Formula  Symmetry  System  Method  Remark  Result
the reaction MoO2I2* → MoO2I* + I* on Mo(110) precovered with 10.7 CO per nm²  -  1.12 nm² cell  rev-vdW-DF2  the barrier may be too high, as the path starts above the reactants' lowest state; the saddle has no imaginary mode on a rigid slab; the layer rearranges into a higher form than its reference, and a lower one may exist  Mo-I bond length in the transition state (breaking bond) 3.56 angstrom; Bader charge on the adsorbate in the transition state (net) -0.78 e; ZPVE correction to the forward barrier height 0.00 eV
amorphous In-Ga-Zn oxide (In:Ga:Zn = 2:1:2)  -  O vacancy holding one H (charge 0; as H on metal; the missing O was bonded to 2 In and 2 Zn; nearest metals Zn at 1.9 Å, In at 2.1 Å, In at 2.3 Å, Zn at 2.4 Å and Ga at 2.7 Å)  HSE06  not checked against measurements; a learned potential made the glass; it may ionize in a larger cell  excess energy over the mean of the next higher and next lower charge states (positive means never the ground state) 2.71 eV
bare GaN(101̄0) surface  -  ordered monolayer of the thiol C4H10S (R-SH → RS* + H*, R = butyl, H* on a surface anion), 3.04 × 10¹⁴ molecules/cm², 1 per cell  r²SCAN+rVV10 on rev-vdW-DF2 geometries  this kind of calculation missed its lab check; such changes were mostly too negative  vacuum level shift ΔE_vac on coating, excluding band bending -0.21 eV
amorphous HfO₂ on single-layer MoS₂  -  O atom (bonded to 3 Hf at 1.97 to 2.07 Å; 2.5 Å from the defect's centre; 6.5 Å into the amorphous HfO2 from the other interface) at an O vacancy (charge 0; 5.1 Å into the amorphous HfO2 from the interface) in a stack  HSE06 ΔSCF on HSE06+D3(BJ) geometries  atoms' shifts narrowly missed their lab check; one small model of the interface  O 1s XPS peak shift toward higher binding energy from the average position inside the amorphous HfO₂ before the defect is introduced 0.15 eV
gaseous Htriaz  -  name: 1,3-diisopropyltriazene  CCSD(T)//ωB97X-D3(BJ)  -  vertical ionization energy 8.69 eV
NiSi₂  Fm3̄m, no. 225  Ag diffusing by the vacancy mechanism, from substitutional Ag on the Ni sublattice plus an Ni vacancy, the most stable pair having Ag on an Si site  optB86b-vdW on r²SCAN geometries  not checked against measurements; an upper bound; activation energies built on it missed their lab check  3D migration barrier 3.16 eV; highest transition-state energy among the impurity hops, referenced to the ground-state impurity–vacancy complex 2.97 eV
RhAl  Pm3̄m, no. 221  vanadium diffusing by the vacancy mechanism, Rh sublattice, paired with V_Rh, rich limits at the elemental references or the onset of spontaneous vacancy formation, other compounds not considered  RPBE on r²SCAN geometries  the same calculation in r2SCAN missed its lab check; an upper bound; diffusion in real samples may be far faster  activation energy for diffusion including vacancy formation in the rhodium-rich limit 4.74 eV; activation energy for diffusion including vacancy formation in the aluminum-rich limit 3.15 eV
4H-SiC  P6₃mc, no. 186  Ptᵢ, 4H polytype, charge -1, spin 1/2, about C1 symmetry, nucleus: Si with 2 C at 1.81 to 1.85 Å, 1 Pt at 2.13 Å and 2 Si at 2.54 to 2.57 Å, with the most spin  r²SCAN on HSE06 geometries  -  Voronoi atomic spin population ρ 0.329 electrons
amorphous Ta₂O₅ with 4.7×10¹⁴ OH/cm²  -  reaction O-H* + O-Zr(NMe2)3* → (O)2Zr(NMe2)2* + HNMe2 (later ligand exchange; following O-H* + Zr(NMe2)4 → O-Zr(NMe2)3* + HNMe2; the grafted Zr is bonded to two O and one OH of the surface), 1.27 nm² surface cell  ωB97M-V//r²SCAN+rVV10  r2SCAN+rVV10 missed its lab check on barriers; one patch of a glass that a learned potential made; the proton has already passed before the step; the saddle may be that of another motion; the starting fragment isn't quite the equation's  Ea (relative to the path's starting point) 0.61 eV; reverse reaction barrier relative to the adsorbed product state 0.06 eV; overall reaction barrier, maximum energy rise from any state to a subsequent state, including product desorption 1.21 eV
Ru₂Al₃  I4/mmm, no. 139  Os₂Al₃-type phase, under pure shear stress on (001) along [010]  r2SCAN  -  normal strain εn across the shear plane at γ = 1.4% 0.0 %; normal strain εn across the shear plane at γ = 3.5% 0.0 %; normal strain εn across the shear plane at γ = 7% 0.1 %; normal strain εn across the shear plane at γ = 10.5% 0.2 %; normal strain εn across the shear plane at γ = 14% 0.3 %; normal strain εn across the shear plane at γ = 17.5% 0.4 %
gaseous BCl2(NiPr2)  -  name: dichloro(diisopropylamino)borane  binary-encounter-Bethe (BEB) theory on G0W0 levels//ωB97X-D3(BJ)  not checked against measurements  σ_ion (total, electron impact, 70 eV) 28.0 Å²; σ_ion (total, electron impact, 100 eV) 27.1 Å²; σ_ion (total, electron impact, 200 eV) 21.2 Å²; σ_ion (total, electron impact, 500 eV) 12.3 Å²; σ_ion (total, electron impact, 1000 eV) 7.43 Å²
amorphous 5:1:6 indium-gallium-zinc oxide  -  In atom (bonded to 5 O; 3.78 Å from the defect) at an O vacancy holding one H (charge -1; as H on metal; the missing O was bonded to 2 In and 2 Zn; nearest metals Zn at 2.0 Å, In at 2.0 Å, Zn at 2.2 Å, In at 2.4 Å and Zn at 3.1 Å)  HSE06 on r²SCAN geometries  such values missed their lab check, which had only other elements; a learned potential made the glass; it may ionize in a larger cell; metals trap two of the electrons, and in HSE06 such forms are almost never as stable as charge +1; the sign means little, as η is near 1  quadrupole coupling constant C_Q of ¹¹⁵In -281 MHz